Calculations on an O atom (bonded to 1 Ga and 2 Zn; 2.67 Å from the defect) at an O vacancy with one H 2.7 Å away (charge -1; as H on metal; the missing O was bonded to 1 Ga and 2 Zn; the metals nearest to the vacant site are Ga at 1.4 Å, Zn at 1.8 Å, Ga at 2.9 Å, Zn at 3.4 Å and Ga at 3.7 Å) in amorphous InGaZnO₄ with a low mass density of 5.53 g cm⁻³ with r2SCAN (remark: such values missed their lab check; a learned potential made the glass; metals trap two of the electrons, and in HSE06 such forms are almost never as stable as charge +1) yield a quadrupole coupling C_Q of ¹⁷O of 3.98 MHz and a field-gradient asymmetry η of 0.62.

Calculations on interstitial-type O defect near the interface of an orthorhombic Hf₀.₅Zr₀.₅O₂(100) layer on non-crystalline SiO₂ (0.4 Å into the orthorhombic Hf0.5Zr0.5O2 from interface 2, bonded to 1 Hf + 1 Si + 1 Zr at charge +2, bonded to 1 Hf + 1 Si + 1 Zr at charge -2) with r2SCAN (remark: one site in one model; the defect moves or rebonds away from this site; the same calculation in HSE06 missed its lab check) yield a transition level above valence band of orthorhombic Hf0.5Zr0.5O2 (+1/0) of 0.70 eV and a transition level above valence band of orthorhombic Hf0.5Zr0.5O2 (0/-2) of 1.63 eV.

Calculations on the reaction Si-H* + MnCp2 → Si-Mn(C5H5)* + CpH (ligand exchange on a hydrogen-ended surface) on Si(100)-(2×1):H, one H per surface dimer atom (1.18 nm² cell) with r²SCAN+rVV10 (remark: its electronic state is in doubt; the saddle covers only a later part of the step) yield a H-C distance at the transition state (a bond that the reaction forms) of 1.34 Å, a Mn-Si distance at the transition state (a bond that the reaction forms) of 2.38 Å, a Si-H distance at the transition state (a bond that the reaction breaks) of 2.78 Å, a Mn-C distance at the transition state (a bond that the reaction breaks, shortest of 5) of 2.05 Å, a Mn-C distance at the transition state (a bond that the reaction breaks, longest of 5) of 2.43 Å and a lower bound on the transition state's imaginary frequency of 349 cm-1.

With r²SCAN on HSE06 geometries, we obtain for Mg on Al's site next to Sc on Al's site in wurtzite AlN (P63mc) (charge 0, spin 1/2, about Cs symmetry, nucleus: Al with 4 N at 1.89 to 1.90 Å, 2.86 Å from the atom with the most spin) a quadrupole coupling eQVzz/h of ²⁷Al of 1.66 MHz and a net spin on the atom (in its Voronoi cell) of -0.004 electrons.

With RPBE, we obtain for vacancy-mediated Pd diffusion on the Ta sublattice in θ-NTa (No. 187) (path: the lowest for long-range travel within one plane) (remark: not checked against measurements) a migration barrier of 2.57 eV.

Calculations on an O atom (bonded to 4 Zn; 3.01 Å from the defect) at interstitial H (charge -1; as a hydroxyl; nearest metals Zn at 2.2 Å, Zn at 2.4 Å, Zn at 2.5 Å, Zn at 2.6 Å and Zn at 2.7 Å) in amorphous Ga-Zn oxide (Ga:Zn = 1:2) with HSE06 on r²SCAN geometries (remark: such values missed their lab check; a learned potential made the glass; metals trap two of the electrons, and in HSE06 such forms are almost never as stable as charge +1; includes a lasting rearrangement of the glass; the sign means little, as η is near 1) yield a quadrupole coupling C_Q of ¹⁷O of -1.95 MHz.

Calculations on a substitutional fluorine impurity (F_O) in an amorphous oxide of In and Ga in the atomic ratio 1:5 (at an O site originally bonded to Ga at 1.84 Å, Ga at 1.84 Å, Ga at 1.92 Å) with DD-PBE0 (remark: a learned potential made the glass; not checked against measurements; one site in one model; one of its charges may have a lower form; it settled at another place or with other bonds; includes a lasting rearrangement of the glass) yield a transition level below conduction band (+1/-1) of -0.09 eV.

Calculations on antisite N on the B sublattice in h-BN (No. 194) (at the measured lattice, charge -1, spin 1/2, about Cs symmetry, nucleus: B with 3 N at 1.45 to 1.48 Å, 2.5 Å from the atom with the most spin, mean of 2 alike) with r²SCAN on HSE06 geometries (remark: a lower, rearranged state exists) yield a quadrupole coupling eQVzz/h of ¹¹B of 3.37 MHz and a net spin on the atom (in its Voronoi cell) of 0.036 electrons.